## CoNi3Si8 (Pm-3m), neutral Ni vacancy, 24-atom cell
GGA-PBEsol results
density of states within about 0.4 eV of the Fermi level: 0.237 states/eV per atom

## spinel Fe2MnO4 (Fd-3m)
GGA-PBEsol results
remark: not the ground state
density of states within about 0.4 eV of the Fermi level: 0.744 states/eV per atom
spin polarisation near the Fermi level: -70.60 %
largest spin moment on one atom: 3.975 μB
expt.: ordered moment 4.6 μB (spinel, for Mn, 4.2 K, tetrahedral A site, neutron diffraction)

## HgZn5S3Se3 (#156), substitutional aluminum impurity at the zinc site (Al_Zn) (site 5 of 5), doped with 20% aluminum
GGA-PBEsol results
remark: doubtful
net spin moment of the cell: 0.102 μB
largest spin moment on one atom: 0.018 μB

## GeSi2C2Sn (#156), neutral silicon vacancy defect (v_Si) (next to 4 Ge), 36-atom supercell, referenced to the pure elements
PET-OMAD-S (machine-learned potential) results
formation energy: -0.43 eV

## (111)-oriented L12 HfIr3 surface, 4.5 Å slab
GGA-PBEsol results
mean distance to the nearest neighbour: 2.659 Å
distance between the film's outermost nuclei: 2.334 Å
shortest distance between two atoms: 2.653 Å

## Zr2SSe2Te (P3m1), Ta substituting for Zr (6-fold site), 1 in 8
HSEsol results
remark: doubtful: the step to a band edge, which was taken from another method's bands, may not hold here
computed gap between filled and empty levels: 0.000 eV

## Al3GaP3As (#1)
PBE0@PBE results
computed band gap: 2.92 eV

## ordered InSe0.5S0.5 (#160)
PET-MAD-S 1.6+D3(BJ) (machine-learned potential) results
volume: 27.8 Å³/atom

## (11-20)-oriented InGaAlAs3 surface (#156), 6.2 Å slab
GGA-PBE results
ionization potential: 5.11 eV

## Mn2P2S3Te3 (Cm), sheet, 1 layer
rev-vdW-DF2 results
formation energy: -0.10 eV/atom

## TaAsO5 (#129), neutral tantalum vacancy defect (v_Ta), calculated in a cell of 28 atoms
GGA-PBEsol results
net spin moment of the cell: 5 μB
largest spin moment on one atom: 0.922 μB

## (100)-oriented D022 VPt3 surface, 7.7 Å slab
GGA-PBE results
remark: doubtful: it includes the strain energy of another functional's geometry
surface energy: 2.18 J/m2

## InAlPSb (#156)
PET-OMAD-S (machine-learned potential) results
lowest optical phonon at the zone centre (negative if imaginary): 42.60 cm⁻¹

## TaMoSe2Te2 (P1), Cl substituting for Se (site 3 of 4), 1 in 8
GGA-PBE results
remark: doubtful
density of states within about 0.4 eV of the Fermi level: 0.424 states/eV per atom

## ordered HgS0.5Se0.5 (#31)
GGA-PBEsol results
bulk modulus: 55 GPa

## Sc2Al (P63/mmc), (11-20) surface, 7.3 Å film
DFT-LDA results
work function: 3.99 eV

## Ge2SiN4 (Pm), Sb substituting for Ge (site 2 of 4), 1 in 8
PBEsol+D3(BJ) results
remark: doubtful: it includes the strain energy of another functional's geometry
substitution energy: 3.95 eV

## (001)-oriented scheelite LaNbO4 surface, 8.8 Å slab
GGA-PBE results
electron affinity: 2.99 eV

## (010)-oriented ZnCd2Hg3S3Te3 surface (#8), 19.5 Å slab
r²SCAN results
ionization potential: 5.44 eV

## GeBi2S2Te2 (#166)
r²SCAN results
remark: doubtful: it includes the strain energy of another functional's geometry
formation energy: 0.02 eV/atom

## YScN2 (#12)
PET-MAD-S 1.6 (machine-learned potential) results
lowest optical phonon at the zone centre (negative if imaginary): 152.3 cm⁻¹

## Ag5In3 (#164), substitutional lead impurity at the silver site (Pb_Ag) (site 2 of 3), 1 out of 20
GGA-PBE results
density of states within about 0.4 eV of the Fermi level: 0.358 states/eV per atom

## ReCrO6 (#123)
r²SCAN results
remark: doubtful
volume: 12.4 Å³/atom

## (11-20)-oriented AlBN2 surface (#156), 5.7 Å slab
HSE06@PBE results
computed band gap: 3.53 eV

## ordered SnS1.5Te0.5 (#156), substitutional bismuth impurity at the tellurium site (Bi_Te), 1 out of 4
optB88-vdW results
density of states within about 0.4 eV of the Fermi level: 0.275 states/eV per atom

## HfZrCN (#160), neutral hafnium vacancy defect (v_Hf), 28-atom supercell, referenced to the pure elements
PET-OMAD-S (machine-learned potential) results
formation energy: 6.04 eV

## nickeline (NiAs) (#194), neutral nickel on the arsenic site (Ni_As), calculated in a cell of 32 atoms
GGA-PBEsol results
mean outward shift of the defect site's first shell of neighbours: 0.033 Å
largest shift of a host atom: 0.088 Å

## Sn2Si7C (#1), neutral carbon on the tin site (C_Sn) (site 1 of 2), 30-atom supercell, referenced to the pure elements
GGA-PBEsol results
formation energy: 0.83 eV

## Sn2GeS3Se3 (P31m)
PET-MAD-S 1.6+D3(BJ) (machine-learned potential) results
shear modulus (Hill average): 18.51 GPa
Young's modulus (Hill average): 47.48 GPa
highest zone-centre vibration of the computed cell: 336.4 cm⁻¹
energy of mixing from GeSSe and SnSSe in the P3m1 structure: 17.64 meV/atom
Poisson's ratio (Hill average): 0.283

## B20 NiSi (P213), (001) surface, 4.5 Å film
GGA-PBE results
remark: doubtful: it includes the strain energy of another functional's geometry
surface energy: 0.93 J/m2

## WC-type NbN (P-6m2), (11-20) surface, 8.9 Å film
GGA-PBEsol results
density of states within about 0.2 eV of the Fermi level: 0.554 states/eV per atom

## wurtzite InN (P63mc), (10-10) surface, 9.3 Å film
GGA-PBE results
ionization potential: 5.13 eV